First-principles data

Crystal & Symmetry & System & Method & Lowest ω_opt(Γ) (< 0 if imaginary) [1/cm] \\
\hline
H2HgF4 & C2/m & at 6 GPa & optB88-vdW & 116.8 \\
La2AuAl7 & P-4m2 & - & MACE-MPA-0 (machine-learned potential) & 30.33 \\
Pd2CuSn4 & R-3m & at 4 GPa & DFT-PBEsol & 58.19 \\
ZrRuTe & F-43m & - & DFT-r2SCAN & 180.5 \\